Calculated properties

- Ti₃Al(0001) (P6₃/mmc)/TlInSe₂(110) (I4/mcm): r2SCAN+rVV10 minimum distance across the interface d_min 2.45 Å, potential step due to the interface dipole 0.17 eV
- interface of In₀.₆₂₅Al₀.₃₇₅As with In₀.₃₇₅Al₀.₆₂₅As₀.₅₆₂₅Sb₀.₄₃₇₅ grown on GaSb(001): HSE06 + SOC conduction band step from In₀.₆₂₅Al₀.₃₇₅As to In₀.₃₇₅Al₀.₆₂₅As₀.₅₆₂₅Sb₀.₄₃₇₅ 0.500 eV, valence band step from In₀.₃₇₅Al₀.₆₂₅As₀.₅₆₂₅Sb₀.₄₃₇₅ to In₀.₆₂₅Al₀.₃₇₅As -0.167 eV, calculated Eg(In₀.₆₂₅Al₀.₃₇₅As) 0.798 eV, calculated Eg(In₀.₃₇₅Al₀.₆₂₅As₀.₅₆₂₅Sb₀.₄₃₇₅) 1.132 eV
- Si₂N₂O(010) (sinoite type) with an Ir(111) overlayer: r2SCAN+rVV10 with HSE06 band edges n-type SBH 4.53 eV
- I-4 ZnAl2Te4(100) on I4/mmm K2MgH4(001): r2SCAN+rVV10 work of separation (WoS) 0.13 J m-2, minimum distance across the interface d_min 3.08 Å, potential step due to the interface dipole 0.58 eV